DFT results

[HSE] alpha-quartz SiO2 (space group P3221), Hf on Si's site next to S on O's site, charge +3, spin 1/2, about C1 symmetry, nucleus: S with 1 O at 1.58 Å and 1 Si at 2.34 Å, part of the defect and with the most spin: Voronoi atomic spin population ρ = 0.723 electrons, site-projected net spin of s character (PAW sphere) = 0.018 electrons, p-orbital spin population in the atom's PAW sphere = 0.465 electrons, d-orbital spin population in the atom's PAW sphere = 0.006 electrons
[HSE] polar orthorhombic HfO₂ (space group Pca2₁), nearest-neighbor C_O–N_O pair, charge 0, spin 1/2, on the O site with 4 Hf at a mean 2.18 Å and the O site with 4 Hf at a mean 2.18 Å, about C1 symmetry, nucleus: Hf with 6 O at 2.07 to 2.22 Å and 1 C at 2.37 Å, 2.37 Å from the atom with the most spin (remark: the electron may be partly the host's own): Voronoi atomic spin population ρ = 0.060 electrons, site-projected net spin of s character (PAW sphere) = 0.002 electrons, p-orbital spin population in the atom's PAW sphere = 0.003 electrons, d-orbital spin population in the atom's PAW sphere = 0.047 electrons
[PBEsol on HSE06 geometries] 4H-SiC, point defect Re_Si, 4H polytype, charge 0, spin 1/2, on the hexagonal site of Si, about Cs symmetry, nucleus: Si with 4 C at 1.86 to 1.89 Å, 3.11 Å from the atom with the most spin (remark: a mean over unlike nuclei or directions): Voronoi atomic spin population ρ = 0.018 electrons
[PBEsol on HSE06 geometries] β-Si₃N₄ (space group P6₃/m), point defect Hg_Si, charge +1, spin 3/2, about C1 symmetry, nucleus: Hg with 4 N at 2.04 to 2.15 Å, part of the defect, 2.13 Å from the atom with the most spin (remark: the ground state is unsure): Voronoi atomic spin population ρ = 0.184 electrons
[r2SCAN on HSE06 geometries] zincblende InP (space group F4̄3m), point defect Hᵢ, charge 0, spin 1/2, about C3v symmetry, nucleus: In with 4 P at 2.55 to 2.56 Å, 4.23 Å from the atom with the most spin, mean of 3 alike (remark: this charge is never the stable one): Voronoi atomic spin population ρ = 0.017 electrons
[HSE] cubic Y2O3 (space group Ia-3), Ca on Y's site next to Zr on Y's site, charge -1, spin 1/2, on the Y site with 6 O at a mean 2.28 Å and the Y site with 6 O at a mean 2.28 Å, about C1 symmetry, nucleus: Y with 6 O at 2.24 to 2.37 Å, 3.81 Å from the atom with the most spin: Voronoi atomic spin population ρ = 0.112 electrons, site-projected net spin of s character (PAW sphere) = 0.003 electrons, p-orbital spin population in the atom's PAW sphere = 0.016 electrons, d-orbital spin population in the atom's PAW sphere = 0.056 electrons, f-orbital spin population in the atom's PAW sphere = 0.004 electrons
[DD-PBE0 on HSE06 geometries] monoclinic Ga₂O₃, nearest-neighbor Zn_Ga–Hᵢ pair, charge +1, spin 1/2, on the Ga site with 4 O at a mean 1.84 Å, about C1 symmetry, nucleus: Ga with 6 O at 1.92 to 2.06 Å, 2.04 Å from the atom with the most spin: Voronoi atomic spin population ρ = -0.006 electrons
[PBEsol on HSE06 geometries] wurtzite GaN, nearest-neighbor Sc_Ga–V_N pair, charge -1, spin 1, about Cs symmetry, nucleus: Sc with 3 N at 2.11 to 2.13 Å, part of the defect and with the most spin (remark: the ground state is unsure): Voronoi atomic spin population ρ = 0.452 electrons